{"formula": "ZrYPSe", "sg": "#160", "xc": "DFT (LDA)", "density of states within about 0.2 eV of the Fermi level [states/eV per atom]": 0.305, "mean Fermi velocity [10⁵ m/s]": 3.463}
{"formula": "Ga2PdPtTi2", "sg": "#187", "case": "at 12 GPa", "xc": "DFT (r2SCAN)", "density of states within about 0.2 eV of the Fermi level [states/eV per atom]": 0.538}
{"formula": "CuRuNbMo", "sg": "#10", "xc": "optB88-vdW", "density of states within about 0.2 eV of the Fermi level [states/eV per atom]": 0.732, "mean Fermi velocity [10⁵ m/s]": 4.514}
{"formula": "Al3Ag", "sg": "#15", "xc": "AM05", "density of states within about 0.2 eV of the Fermi level [states/eV per atom]": 0.355}